First-principles data

ωB97M-V/SMD//B3LYP-D4 predicts that TS2 for the aqueous H₂SO₅ oxidation of the Si-Ge bond in the Si(GeH₃)₂(OH)-GeH₃ cluster model of SiGe (3 further explicit waters, etchant at 1 mol/L, its parts already together, multistep oxidation; at this point: Ge-O forms, Si-Ge breaks, O-O breaks and 2 H transfers) has a Wiberg bond index of the Si–Ge bond to the leaving group of 0.81, an IAO charge on the central Si atom of 0.79 e and an IAO partial charge of the leaving germanium atom of 0.20 e.
HSE06 + one-dimensional multiphonon theory gives a tin-on-gallium substitution complexed with an indium-site vacancy (Sn_Ga–V_In) in InGaZnO₄ (IGZO) [P2/m] (cations ordered, In site, first shell of 6 O with mean distance 2.19 Å, m_tot = 1 μB at q = -1 and 0 μB at q = -2) (remark: the same atoms are lower as another defect; from an extrapolated curve; near or past the s-wave limit, so it only shows fast capture; such values missed their lab check badly, and real capture can be far faster) a hole trapping cross-section at 300 K, direct multiphonon mechanism, trap charge -2 before capture of 1.8e-13 cm², a hole trapping cross-section at 150 K, direct multiphonon mechanism, trap charge -2 before capture of 3.6e-13 cm², a hole trapping cross-section at 450 K, direct multiphonon mechanism, trap charge -2 before capture of 1.2e-13 cm², a direct multiphonon hole capture coefficient at 300 K for the defect in charge state -2 of 1.5e-06 cm³/s and a thermal activation energy of σp near 300 K, hole capture by the defect in charge state -2 of -0.03 eV.
LAK on r2SCAN geometries gives an O atom (bonded to 3 Ga; 3.38 Å from the defect) at an O vacancy with one H 2.2 Å away (charge -1; as H on metal; the missing O was bonded to 2 Ga and 1 Zn; the metals nearest to the vacant site are Ga at 1.6 Å, Ga at 1.7 Å, Zn at 2.4 Å, Ga at 3.0 Å and Ga at 3.1 Å) in amorphous GaZnO_x (Ga/Zn = 5/1) (remark: such values missed their lab check; a learned potential made the glass; metals trap two of the electrons) a NQCC C_Q for ¹⁷O of 4.60 MHz.
r²SCAN predicts that a free-standing 1.26 nm diameter [111] nanowire of TiN [Fm-3m] (96 atoms per repeat, as Ti48N48, 300 K, current along the wire) (remark: not checked against measurements; magnetic here, unlike the bulk, perhaps spuriously) has a G_ball (ΔEF = -0.2 eV) of 4.91 G₀, a G_ball (ΔEF = -0.1 eV) of 5.43 G₀, a G_ball (ΔEF = +0.1 eV) of 5.19 G₀ and a G_ball (ΔEF = +0.2 eV) of 5.17 G₀.